Computed values

PBEsol on r²SCAN+rVV10 geometries run on free-standing (1̄11) slab of monoclinic (P21/c) ZrO₂ with 6 cation layers, with 2 H2O taken up on each face, doped with 1 Ge for Zr per 44 Å² cell, dopants in the middle layers (remark: not checked against measurements; sensitive to the arrangement of H) finished: magnitude of the doping-induced change in the vacuum-level step = 0.00 eV
BEEF-vdW on rev-vdW-DF2 geometries run on hydroxylated (0001) surface of α-Al₂O₃ with a bridging OH coverage of 15.3 per nm², ordered monolayer of the aminosilane C16H34F3NSi (O-H* + R-SiMe2(NMe2) → O-SiMe2R* + HNMe2, R = 12,12,12-trifluorododecyl) (remark: not checked against measurements; a small difference, which magnifies errors) finished: differential reaction energy per molecule from 2.04 to 2.56 molecules/nm² (negative = favorable) = -0.5 eV, differential reaction energy per molecule from 2.56 to 3.41 molecules/nm² (negative = favorable) = 3.8 eV
LAK with a full core hole on r²SCAN geometries run on non-crystalline Ga-Zn oxide of metal composition Ga:Zn = 1:2, O atom (neighbours Zn at 1.94 Å (which has 4 O), Zn at 1.99 Å (4 O), Zn at 2.00 Å (4 O), Zn at 2.00 Å (4 O)), undefected host, quenched structure no. 2, broadening width 1 eV, energies corrected to reproduce the experimental peak in ZnO (remark: such values missed their lab check; a learned potential made the glass) finished: O K-edge onset energy (σ = 0.25 Mb) = 532.35 eV, centre of gravity of the oxygen K-edge X-ray absorption spectrum over 528–548 eV = 538.41 eV, photon energy of the 1st of 2 absorption maxima at the oxygen K edge = 535.1 eV, position of the 2nd of 2 oxygen K-edge absorption peaks = 544.6 eV
rev-vdW-DF2 run on CH₃CHC(ads) on Ni₂Al₃(101̄1) with Al termination (remark: this method missed its lab check) finished: energy of formation from CH₄(g) and H₂(g) = 2.19 eV
HSE06 on r²SCAN geometries run on non-crystalline In-Zn oxide of metal composition In:Zn = 2:1, O atom (bonded to 4 In; 2.98 Å from the defect) at an O vacancy (charge 0; the missing O was bonded to 3 In; nearest metals In at 1.7 Å, In at 2.3 Å, In at 2.5 Å, In at 3.0 Å and In at 3.2 Å) (remark: such values missed their lab check; a learned potential made the glass; the structure isn't a minimum in HSE06) finished: electric quadrupole coupling constant C_Q of the O-17 nucleus = -2.65 MHz
binary-encounter-Bethe (BEB) theory on Hartree-Fock orbitals with an ωB97M-V threshold run on gaseous Cr(C2H4)(CO)5, name: pentacarbonyl(ethylene)chromium (remark: not checked against measurements; its ionization threshold is unsure) finished: total ionization cross section at an incident electron energy of 8 eV = 0.0358 Å², total ionization cross section at an incident electron energy of 10 eV = 0.411 Å², total ionization cross section at an incident electron energy of 12 eV = 0.991 Å², total ionization cross section at an incident electron energy of 15 eV = 1.99 Å², total ionization cross section at an incident electron energy of 20 eV = 4.84 Å², total ionization cross section at an incident electron energy of 30 eV = 11.4 Å²
hybrid DFT (HSE06) run on wurtzite GaN, pair made of In replacing Ga and the N self-interstitial, N↑ − N↓ equivalent to 2 μB at q = +1 and 1 μB at q = 0, higher-lying local minimum at q = 0 (remark: the pair isn't bound at some charges; such values missed their lab check) finished: emission linewidth at 0 K for hole capture by the 0 charge state = 0.46 eV
rev-vdW-DF2 run on WOCl₄/N(CH₃)₂-covered tetragonal WSi₂(112) (Si-terminated, 3.2 N(CH₃)₂/nm²), A = 1.24 nm² finished: closest W(ads)–Si(surf) contact = 2.53 Å, shortest bond from adsorbate W to surface W = 3.38 Å, closest Cl(ads)–Si(surf) contact = 2.22 Å, closest O(ads)–Si(surf) contact = 1.78 Å, longest W–Cl bond in the adsorbed species = 2.72 Å, adsorbate W–O bond length = 1.82 Å
DFT (PBEsol) run on single cobalt adatom on the germanium (100)-(2×1) surface with one hydrogen atom bonded to every dimer atom, surface reactions not excluded (remark: the same calculation in r2SCAN+rVV10 missed its lab check; an atom lies within the surface; it reacts with the surface, and a lower structure may well be missing) finished: E_bind vs. free atom (> 0 if bound) = 3.71 eV
HSE06 ΔSCF on r²SCAN+rVV10 geometries run on TiO₂(001) (anatase, hydroxylated, terminal OH at 4.7 nm⁻²), C atom (in C8H25N4Ti; bonded to 3 H and N; one of 8 alike) of reacted Ti(NMe2)4 (turned into C8H25N4Ti (with H from the slab, on O)), adsorption density 0.78 nm⁻² (remark: not checked against measurements; the real surface's full reconstruction is left out; other products may be lower) finished: C 1s binding energy shift with respect to C bonded to 3 H and N in gaseous tetrakis(dimethylamido)titanium, average of 8 such atoms = 0.46 eV
DD-PBE0 on HSE06 geometries run on 2H-AlN, pair made of Hf replacing Al and Sc replacing Al, charge 0, spin 1/2, about C1 symmetry, nucleus: Hf with 4 N at 2.02 to 2.09 Å, part of the defect, 3.02 Å from the atom with the most spin finished: Voronoi atomic spin population ρ = 0.271 electrons
r²SCAN+rVV10 on r²SCAN geometries run on amorphous MgSiO₃ with one added Ir atom, total charge -1, EF halfway between the band edges, sample mean over cells with the metal at each cell's lowest-energy site (remark: not checked against measurements; a learned potential made the glass) finished: solution energy relative to bulk Ir = 4.47 eV, incorporation energy relative to an isolated Ir atom = -3.11 eV
hybrid DFT (HSE06) run on interstitial H near the interface of HfO2 on Ge(001), 0.2 Å into the amorphous HfO2 from interface 1, the upper (001) face of Ge against HfO2, bonded to 1 O at charge +1, bonded to 1 O at charge -1 (remark: one site in one model; one charge is only metastable; includes a wider rearrangement of the stack; the H stays a proton, with its electrons on the stack's own atoms; its depth differs with its charge; this method missed its lab check) finished: Fermi energy relative to the Ge VBM at which charge states +1 and 0 are equally stable = 0.81 eV, Ec − E(+1/0), Ge = -0.14 eV, E(+1/0) − EV, with EV of amorphous HfO₂ = 2.70 eV, E_CBM(a-HfO₂) − ε(+1/0) = 2.85 eV
ωB97M-V/SMD//B3LYP-D4 run on the aqueous oxidation of the Si-H bond of SiH(NH2)2-H (a cluster model of hydrogen-rich nitride or polysilazane) by H2O2, 3 further explicit waters, etchant at 1 mol/L, multistep oxidation (remark: this method missed its lab check; in ωB97M-V/SMD it lies below a neighboring minimum, so is no barrier from that side) finished: ΔG(separated reactants → TS2) at 25 °C with 2 H transfers in TS2 = 47.2 kJ mol⁻¹
r²SCAN ΔSCF on HSE06 geometries run on bilayer of a-Al₂O₃ on top of a-InGa₃Zn₂O₈, O atom (bonded to 3 Al at 1.77 to 1.80 Å; 2.5 Å from the defect's centre; 3.7 Å into the amorphous Al2O3 from the interface) at interstitial O (charge -2; 2.8 Å into the amorphous Al2O3 from the interface) in a stack (remark: atoms' shifts narrowly missed their lab check; one small model of the interface; includes a wider rearrangement of the stack) finished: ΔEB(O 1s) relative to the same atom in the defect-free system = -0.96 eV
LAK with a full core hole on r²SCAN geometries run on non-crystalline Ga-Zn oxide of metal composition Ga:Zn = 1:5, O atom (neighbours Ga at 1.82 Å (which has 4 O), Zn at 1.93 Å (4 O), Zn at 1.96 Å (3 O); 2.5 Å from the defect) at an O vacancy (charge 0; the missing O was bonded to 1 Ga and 3 Zn; nearest metals Zn at 1.5 Å, Zn at 1.6 Å, Zn at 1.6 Å, Ga at 2.6 Å and Zn at 3.2 Å), convolved with a 1 eV broadening function, energies calibrated on the observed peak of ZnO (remark: such values missed their lab check; a learned potential made the glass) finished: O K-edge onset energy (σ = 0.25 Mb) = 531.38 eV, centre of gravity of the oxygen K-edge X-ray absorption spectrum over 528–548 eV = 538.69 eV, photon energy of the 1st of 4 absorption maxima at the oxygen K edge = 533.9 eV, position of the 2nd of 4 oxygen K-edge absorption peaks = 537.4 eV, oxygen K-edge NEXAFS peak position (3rd peak out of 4) = 542.0 eV, position of the 4th of 4 absorption peaks at the O K edge = 544.0 eV
HSE06 on r²SCAN geometries run on P-substituted ZnTe (F-43m, Te-site dopant fraction 6.25%, dopant concentration 1.1×10²¹ cm⁻³), neutral dopants in a periodic supercell, lattice constants fixed at the undoped r2SCAN+rVV10 values, without SOC (remark: this method missed its lab check) finished: optical band gap widening = 0.370 eV, optical (conductivity) effective mass of holes = 0.541 m_e, unscreened free-carrier plasma energy = 1.68 eV
rev-vdW-DF2 run on adsorbed fluorine atom on freestanding single-layer MoS₂ (2H phase) under a biaxial tensile strain of 4% (remark: a shallow level, mostly set by the cell's size; such values missed their lab check) finished: (+/0) donor level above the valence band = 0.35 eV, (+/0) donor level below the conduction band = 0.56 eV, ε(+1/0) vs. vacuum = -5.59 eV
PBEsol on HSE06 geometries run on ordered Hf₀.₅Zr₀.₅O₂ [Pc, no. 7], pair made of Ta replacing Hf and Y replacing Zr, polar orthorhombic phase, Hf and Zr in alternate (001) planes, charge +1, spin 1/2, about C1 symmetry, nucleus: Ta with 7 O at 1.92 to 2.26 Å, part of the defect, 4.84 Å from the atom with the most spin (remark: a lower, rearranged state exists) finished: Voronoi atomic spin population ρ = 0.000 electrons
PW6B95-D3(BJ)//ωB97X-D3(BJ) run on bimolecular oxidative-addition reaction between Ru(CO)₃(g) and GeH₄(g) producing RuH(GeH₃)(CO)₃(g) (remark: the same calculation in ωB97M-V missed its lab check on activation energies) finished: singlet TS enthalpy at 298 K with respect to the isolated reactants (step 2 of 2) = -114.7 kJ mol⁻¹
r²SCAN-D4/SMD//B3LYP-D4 run on H₃O⁺-assisted hydrolysis of Si(OH)₃–CH₃ (a cluster mimicking low-k organosilica) at the Si–C bond in water, 1 further explicit water, etchant at 1 mol/L, dissociative path (remark: this method missed its lab check; in ωB97M-V/SMD it lies below a neighboring minimum, so is no barrier from that side; with so few waters the separated reactants lie too high, so the etchant seems too reactive) finished: Gibbs free energy of the second transition state (H transfer) relative to the separated reactants at 25 °C = 121.7 kJ mol⁻¹
HISS run on c-In₂O₃, pair made of Ga replacing In and an In vacancy, 6-fold O-coordinated In site (mean distance 2.19 Å) and 6-fold O-coordinated In site (mean distance 2.19 Å), total magnetic moment 1 μB for q = 0 and 0 μB for q = -1 (remark: the host also self-traps holes; from an extrapolated curve; such barriers missed their lab check, and real ones can be far lower) finished: classical hole trapping barrier from configuration-coordinate potential energy curves, defect charge -1 before capture = 0.24 eV
PBEsol on r²SCAN+rVV10 geometries run on vacuum-separated HfO₂ (100) slab containing 6 cation planes and constructed from the non-centrosymmetric orthorhombic structure (space group Pca2_1), polar axis c, 1×2 cell, bare, 1 Be for Hf and 1 O vacancy per 51 Å² cell, dopants in the middle layers (remark: not checked against measurements; the doped film is only metastable; includes a rearrangement of a face) finished: doping energy per Be atom, wurtzite BeO source and m-HfO₂ sink = 1.961 eV per Be, magnitude of the doping-induced change in the vacuum-level step = 0.14 eV
optB88-vdW//rev-vdW-DF2 run on reaction Ir(MeCp)(cod)* → Ir(cyclo[C(CH2)CHCHCHCH])(cod)* + H* on Ir(211) precovered with 7.7 NH per nm², 1.82 nm² cell, cod: 1,5-cyclooctadiene (remark: the same calculation in rev-vdW-DF2 missed its lab check on clean surfaces' barriers) finished: activation energy (Ea) relative to the adsorbed reactant state = 1.53 eV, energy of the activated complex relative to the reactant in the gas phase = 0.27 eV
DD-r²SCAN run on alpha-quartz SiO₂, pair made of C replacing Si and F replacing O, N↑ − N↓ equivalent to 0 μB at q = +1 and 1 μB at q = 0, higher-lying local minimum at q = +1 (remark: it has rearranged away from the named sites) finished: (+/0) donor level above the valence band = 6.53 eV, (+/0) donor level below the conduction band = 4.05 eV
DFT (r2SCAN) run on amorphous InGaZnO_x (In/Ga/Zn molar ratio 4/1/1), O atom (bonded to 2 In and 1 Zn; to 3 In and 1 Zn without the defect; 1.96 Å from the defect) at interstitial H (charge +1; as a hydroxyl; nearest metals Zn at 2.3 Å, Ga at 2.5 Å, In at 2.6 Å, In at 3.4 Å and In at 3.4 Å) (remark: not checked against measurements; a learned potential made the glass; includes a lasting rearrangement of the glass; without the cell's charged background, about 0.2 eV higher per unit of positive charge; with the core hole its sign may differ) finished: O 1s binding energy shift without final-state effects, relative to the O average in the defect-free film = -0.11 eV, O 1s binding energy shift in the initial-state approximation, relative to the same atom without the defect = -0.73 eV
DD-PBE0 on HSE06 geometries run on β-Ga₂O₃, Pb replacing Ga, charge 0, spin 1/2, on the Ga site with 6 O at a mean 2.00 Å, about Cs symmetry, nucleus: Ga with 4 O at 1.81 to 1.85 Å, 3.44 Å from the atom with the most spin, mean of 2 alike (remark: this charge is never the stable one) finished: ⁶⁹Ga nuclear quadrupole coupling eQV_zz/h = 22.8 MHz, Voronoi atomic spin population ρ = 0.004 electrons
r²SCAN+rVV10//rev-vdW-DF2 run on Cu(hfac)2 adsorbed on Al-terminated θ-CuAl2(001) precovered with 10.9 H per nm², 1.83 nm² cell, hfac: hexafluoroacetylacetonate (remark: the same calculation in rev-vdW-DF2 missed its lab check on clean surfaces; the surface itself rearranges; the layer rearranges into a higher form than its reference, and a lower one may exist; it may split as it lands) finished: Ead (negative = bound) = -4.98 eV, adsorption energy penalty vs. the clean surface (positive = weaker binding) = 1.52 eV
r²SCAN on r²SCAN+rVV10 geometries run on 2H-WS₂:N (P63/mmc, [N] = 3.7×10²⁰ cm⁻³, 1% of S sites), regular array of neutral impurities in a bulk layered crystal clamped at its undoped r2SCAN+rVV10 lattice (remark: not checked against measurements) finished: change in the hole Fermi energy due to spin-orbit coupling (measured down from the valence band edge, rigid-band undoped host, same hole count) = -0.001 eV
DFT (r2SCAN) run on C-type Y₂O₃, pair made of an Y vacancy and H at an interstitial site, charge -2, C1 symmetry, further mode above the host's phonon bands: the only one, largest on an O with 3 Y as neighbours finished: mode frequency (harmonic) = 644 1/cm
DFT (r2SCAN) run on Cu on Ta's site in amorphous Ta50Si20N30, mean over sites (remark: not checked against measurements; a learned potential made the glass; only 1 site gave a value; sites were chosen for an easy hop of the host's atom) finished: solute–vacancy binding energy for an adjacent Ta vacancy (positive = attraction) = -0.44 eV
r²SCAN ΔSCF run on monoclinic ZrO2 [P21/c], Mg on Zr's site next to Si on Zr's site, charge -2, atom: Si with 4 O at 1.64 to 1.73 Å and 1 Mg at 2.87 Å, part of the defect (remark: such values missed their lab check; the frozen core may make Si's shifts 10 to 20% too large) finished: Si 2p BE shift referenced to the silicon-on-zirconium defect with charge 0 = -0.66 eV, initial-state contribution to the Si 2p core-level shift relative to substitutional Si on the Zr site in charge state 0 = -0.70 eV, final-state component of the Si 2p CLS (vs. Si_Zr with q = 0) = 0.04 eV